{"compound": "Zr12Al5TlN6", "space_group": "P-62m", "method": "vdW-DF2", "remark": "doubtful: it includes the strain energy of another functional's geometry", "ΔEf [eV atom⁻¹]": -1.00}
{"compound": "Y2Ni2Ga3", "space_group": "C2/m", "method": "SevenNet-l3i5 (machine-learned potential)", "ΔEf [eV atom⁻¹]": -0.61}
{"compound": "Ni6Al5Sn", "space_group": "Cmmm", "method": "r²SCAN+rVV10", "ΔEf [eV atom⁻¹]": -0.54}
{"compound": "Mg4La2PtZn", "space_group": "Amm2", "method": "r²SCAN+SOC", "ΔEf [eV atom⁻¹]": -0.47}
{"compound": "Ta3Au2", "space_group": "I4/mmm", "method": "DFT (PBEsol)", "ΔEf [eV atom⁻¹]": -0.18}
{"compound": "In7Ge5", "space_group": "Pmm2", "method": "r2SCAN meta-GGA", "ΔEf [eV atom⁻¹]": 0.23}
{"compound": "Rb2K2AgAuSb2", "space_group": "Pm", "method": "DFT (PBEsol)", "ΔEf [eV atom⁻¹]": -0.41}
{"compound": "TaMo3", "space_group": "Immm", "method": "MACE-MPA-0 (machine-learned potential)", "ΔEf [eV atom⁻¹]": -0.12}